- TiAg2Au in #69: DFT-r2SCAN mean separation ⟨d⟩ between silver and its 12 closest neighbors 2.897 Å
- ordered In0.4Al0.6P0.8Sb0.2 in #160, +2% biaxial strain in the (11-20) plane: DFT-HSE06 minimum optical phonon frequency ω_min at the Γ point (imaginary modes negative) 44.75 cm^-1
- Cu2P in #225: DFT-PBEsol minimum optical phonon frequency ω_min at the Γ point (imaginary modes negative) 159.7 cm^-1, λe-ph 0.273, electronic mean free path ℓ at 300 K 12.65 nm
- LiTiIrSi in #216: DFT-r2SCAN largest normal-mode wavenumber at the simulation cell's Brillouin-zone center 485.3 cm^-1
- LuInS2 in #160, on the lattice of LuInSe2: PET-OMAD-S (machine-learned potential) minimum optical phonon frequency ω_min at the Γ point (imaginary modes negative) 33.57 cm^-1
- KNa2P in Pmmn, -0.75% biaxial strain in the (001) plane: WC strain energy 0.310 meV per atom, average in-plane normal stress (+ tensile, − compressive) -0.242 GPa
- ordered Ga0.25Al0.75P0.75Sb0.25 in #8: GFN1-xTB (tight binding) Hill-averaged shear modulus GH 31.77 GPa, Hill Young's modulus EH 82.94 GPa, νH 0.305, estimated Vickers hardness (empirical correlation) 4.797 GPa, longitudinal wave speed cL in a polycrystal 5.790 km/s, speed of sound (shear waves, polycrystal) 3.065 km/s
- BaMnSO in #11: DFT-HSE06 formation enthalpy -2.10 eV/atom